Calculated properties

| crystal | space group | functional | remark | result |
|---|---|---|---|---|
| Fm-3m MgO(100) on Pnma SrHfO3(010) | - | r2SCAN+rVV10 with HSE06 band edges | - | valence offset (film less substrate) 0.174 eV; conduction offset (film less substrate) 1.12 eV |
| F-43m BeTe(100) with a Fd-3m LaPt2(100) overlayer, lattice match 2 | - | r2SCAN+rVV10 | - | shortest distance across 2.17 Å; interface dipole -1.81 eV |
| P-62m CaP(10-10) with a Fm-3m KF(100) overlayer | - | r2SCAN+rVV10 | - | work of separation 0.643 J/m²; shortest distance across 2.26 Å; interface dipole -2.84 eV |
| P-3m1 CaI2(0001) on P63mc CdSe(0001)A | - | r2SCAN+rVV10 with HSE06 band edges | - | valence offset (film less substrate) -1.50 eV; conduction offset (film less substrate) 1.33 eV |
| Cmc2_1 BaZnF4(010) with an Im-3m Fe(110) overlayer | - | r2SCAN+rVV10 | this method failed a lab check: work of separation | work of separation 0.673 J/m² |
| Sc3P(101) | Pnma | DFT (r2SCAN) | - | surface energy 1.5 J/m2 |
| Pnma PbCl2(001) with a Cmmm BiTi8O7(010) overlayer | - | r2SCAN+rVV10 | this method failed a lab check: work of separation | work of separation 0.701 J/m² |
| C2/c Y2MoO6(010) on a P6_3/mmc WS2(0001) substrate | - | r2SCAN+rVV10 with HSE06 band edges | - | valence offset (film less substrate) -2.25 eV; conduction offset (film less substrate) -0.419 eV |
| P2_1/c LaTaO4(001) with a P4_2/mnm MgF2(100) overlayer | - | r2SCAN+rVV10 | - | work of separation 1.33 J/m²; shortest distance across 1.99 Å; interface dipole 2.53 eV |
| In0.125Ga0.875N/Al0.5Ga0.5N on GaN(0001) | - | HSE06 with spin–orbit coupling | - | electron barrier from the first layer into the second 0.907 eV; theoretical first layer's gap 2.75 eV; theoretical second layer's gap 4.12 eV |
| HfBe2F8 | I4_1/acd | DFT (r2SCAN) | - | volume 12 Å³/atom |
| Pnma PbBi2S4(001) with a Pm-3m KZnF3(100) overlayer | - | r2SCAN+rVV10 | - | work of separation 0.547 J/m²; shortest distance across 2.35 Å; interface dipole -0.210 eV |